HSE06 predicts that a vacant O site near the interface of SiO2 on the (110) surface of Si0.75Ge0.25 strained to Si (at a depth of 5.1 Å in amorphous SiO2 from interface 1, 2-fold coordinated by Si) (remark: one site in one model; a metastable level; the carrier is trapped on other atoms nearby; its rebonding leaves an atom further out short of a bond; the defect moves or rebonds away from this site; not converged with the cell's size; this method missed its lab check) has a mass-weighted displacement ΔQ between the charge states (+2/+1) of 2.1 amu^½ Å. r2SCAN gives Ni substituting for In at the In-core 60° perfect dislocation in cubic InP [F-43m] (Burgers vector 1/2⟨110⟩, line along ⟨110⟩, glide plane (111), core structure: glide set, with a 5/7 ring and a single period, one defect per 16.7 Å of line) (remark: this method missed its lab check in Si) a binding energy to the dislocation (positive if they attract, Fermi level at mid-gap, charge 0 at the core and -1 in the bulk) of 0.74 eV, a binding energy to the dislocation (positive if they attract, charge 0) of 0.85 eV and a binding energy to the dislocation (positive if they attract, charge -1) of 0.59 eV. r2SCAN+rVV10//rev-vdW-DF2 gives the elementary step CH3* → CH2* + H* at the Al/Ru-terminated (110) surface of RuAl (remark: not checked against measurements; the slab's lower magnetic state isn't used) a reaction energy (each species adsorbed separately) of -0.37 eV. r2SCAN+rVV10 gives the band of the Hf-O stretch of O bonded to Ga and Hf (mixed with the Ga-O stretch of O bonded to Ga and Hf; one mode per cell) at the reacting site after the step O-H* + HfCl4 → O-HfCl3* + HCl on OH-terminated amorphous InGaZnO4 (6.9 OH nm⁻²) (supercell cross-section 1.2 nm²) (remark: not checked against measurements; one small patch, and a learned potential made the glass; the product may have lower forms) an infrared intensity (per cell, field normal to the surface) of 55 km/mol. ωB97M-V/SMD//B3LYP-D4 with 12 explicit outer waters predicts that aqueous [As(C2H3O2)2(OH)(H2O)] (seesaw, singlet, ligand bound by 2 carboxyl O; ligand, in any protonation state: acetate) has a total intrinsic atomic orbital charge on the outer waters of -0.09 e. RPBE//r2SCAN+rVV10 predicts that the reaction O-WCl4* + N2H4 → O-WCl3(NHNH2)* + HCl (co-reactant's ligand exchange; following O-H* + WCl5 → O-WCl4* + HCl; the grafted W is bonded to one O and one OH of the surface) on hydroxylated α-cristobalite SiO2(101) with 4.9 single silanols per nm² (periodic surface cell, 1.63 nm²) (remark: r2SCAN+rVV10 missed its lab check on barriers; other bonds change too; the saddle may be that of another motion) has a reverse barrier (from the adsorbed products) of 0.14 eV and an overall barrier (largest rise from any state to a later one, desorption included) of 1.32 eV. LAK on r2SCAN geometries gives an O atom (bonded to 3 In; 2.85 Å from the defect) at an O vacancy holding one H (charge +1; as H on metal; the missing O was bonded to 4 In; nearest metals In at 1.9 Å, In at 2.2 Å, In at 2.2 Å, In at 2.7 Å and In at 3.4 Å) in In2O3 with an amorphous structure (remark: such values missed their lab check; a learned potential made the glass; the sign means little, as η is near 1) a quadrupole coupling C_Q of ¹⁷O of 4.12 MHz. LAK on r2SCAN geometries gives an O atom (neighbours Ga at 1.85 Å (which has 4 O), Ga at 1.88 Å (4 O), Zn at 1.97 Å (4 O); 2.4 Å from the defect) at interstitial H (charge -1; as H on metal; nearest metals Zn at 1.6 Å, Zn at 2.0 Å, Zn at 2.4 Å, Ga at 2.5 Å and Ga at 2.9 Å) in a-Ga-Zn-O (cation ratio Ga:Zn = 1:2) (remark: such values missed their lab check; a learned potential made the glass; usually not the lowest form at this charge; includes a lasting rearrangement of the glass) a quadrupole coupling C_Q of ¹⁷O of 4.19 MHz and a field-gradient asymmetry η of 0.41. HSE06 gives interstitial Rh in monoclinic HfO2 [P21/c] (charge 0, spin 1/2, about C1 symmetry, nucleus: O with 3 Hf at 2.07 to 2.15 Å and 1 Rh at 2.30 Å, 2.3 Å from the atom with the most spin) (remark: this charge is never the stable one) an isotropic ¹⁷O hyperfine coupling a of -43.5 MHz, an axial ¹⁷O hyperfine coupling b (A∥ = a + 2b) of -11.3 MHz, a quadrupole coupling eQVzz/h of ¹⁷O of -1.66 MHz, a field-gradient asymmetry η of 0.86, a net spin on the atom (in its Voronoi cell) of 0.069 electrons and a net s spin on the atom (in its PAW sphere) of 0.005 electrons. HSE06-D3(BJ)//r2SCAN+rVV10 predicts that the reaction In(CH3CN)* + CH3CN(g) → In(CH3CN)2* at a top In atom (originally bonded to 6 F) on InF3(01-12) (1.17 nm² cell) (remark: not checked against measurements; a state may be metastable) has a reaction energy of the ligand's uptake of 0.01 eV. r2SCAN gives an O atom (bonded to 2 In, 1 Ga and 1 Zn; to 1 In, 1 Ga and 1 Zn without the defect; 2.70 Å from the defect) at interstitial H (charge -1; as H on metal; nearest metals Zn at 1.6 Å, Ga at 1.8 Å, Ga at 2.6 Å, Ga at 3.2 Å and In at 3.2 Å) in non-crystalline In–Ga–Zn oxide with [In]:[Ga]:[Zn] = 1:2:1 (remark: not checked against measurements; a learned potential made the glass; usually not the lowest form at this charge; includes a lasting rearrangement of the glass; without the cell's charged background, about 0.2 eV higher per unit of positive charge; with the core hole its sign may differ) an initial-state O 1s binding-energy shift (relative to its element's mean in the defect-free film) of -0.43 eV and an initial-state O 1s binding-energy shift (relative to the same atom without the defect) of -0.36 eV. r2SCAN + T-matrix and Boltzmann transport predicts that O replacing Sb in zinc-blende AlSb (1E20 defects/cm3 of charge +1, O relaxes away from the ideal site, phonon scattering by carriers not included) (remark: this method missed its lab check on dopants that give free carriers; the defect's scattering is probably a little low) has a lattice thermal conductivity at 200 K of 18.1 W/(m K), a lattice thermal conductivity at 400 K of 11.8 W/(m K) and a lattice thermal conductivity at 600 K of 9.19 W/(m K). r2SCAN+rVV10 predicts that Y-doped polar orthorhombic ZrO2 (Pca2₁) with Y on 12.5% of cation sites and charge-compensating vacancies on 3.12% of O sites ((001)-oriented film at -2% biaxial strain, single Zr28Y4O62 special quasirandom structure) (remark: a more distorted form of the stress-free polar phase is lower) has a mean Bader charge of Y of 2.25 e, a mean Bader charge of Zr of 2.67 e and a mean Bader charge of O of -1.35 e. PBEsol predicts that diffusion of the interstitial C in bulk tetragonal MoSi2 (remark: the same calculation in r2SCAN missed its lab check) has a migration barrier of 0.40 eV. RPBE on rescaled r2SCAN geometries predicts that P in an interstitial position in cubic Ta [Im-3m] (minimum-energy position, CN = 6 (P–Ta), via dissociation of PH3 into dissolved P and free H2) (remark: not checked against measurements) has a solution energy (without zero-point energy) of 0.45 eV and a solution energy (with zero-point energy from r2SCAN) of 0.31 eV. r2SCAN+rVV10 gives an O atom (in a molecule with no bond to the surface; bonded to C; one of 3 alike) of intact adsorbed tricarbonyl(2,3-dimethylbutadiene)ruthenium on amorphous Al2O3 surface at a coverage of 7.2 OH per nm² (surface coverage 0.90 nm⁻²) (remark: one small patch, and a learned potential made the glass; the surface is metastable, as it has a lower form) a bond length O-C of 1.14 Å and a height above the adsorbate-free surface's top heavy atom of 4.2 Å.